rev-vdW-DF2 gives the reaction Al(hfac)(CH3)* → Al(CH3)* + hfac* on Al/Cu-terminated η2-CuAl(001) (axes b < c < a) (hfac: hexafluoroacetylacetonate) (remark: a lower path, on which other bonds change too, may exist) a TS Al···O distance (bond cleavage) of 3.62 Å, a magnitude of the imaginary vibrational wavenumber at the saddle point, slab kept rigid of 18 cm-1 and a ZPE correction to E_a,fwd of -0.05 eV.
rev-vdW-DF2 gives the dissociation of Al(acac)(CH3)* into Al(CH3)* and acac* on Al/Ru-terminated RuAl(110) (acac: acetylacetonate) (remark: DFT didn't follow the whole path) a TS Al···O distance (bond cleavage) of 2.35 Å, a magnitude of the imaginary vibrational wavenumber at the saddle point, slab kept rigid of 141 cm-1, a total net Bader charge of the adsorbed species in the TS geometry of -0.50 e and a ZPE correction to E_a,fwd of 0.00 eV.